Q: What does transition-state theory on r2SCAN+rVV10 give for RuO4 adsorbed on a full inhibitor layer of 1,2,4-triazole (bound by triazole + OH* → C2H2N3* + H2O; 3.4 per nm²) on amorphous SiO2 with 4.1 OH per nm² (1.45 nm² cell, gas at 10 Pa) (remark: not checked against measurements; one patch of a glass that a learned potential made; the slab has a lower form; with estimated vibrations)?
A: The log10 θeq of the intact molecule at 250 °C, neglecting reactions is -7.0.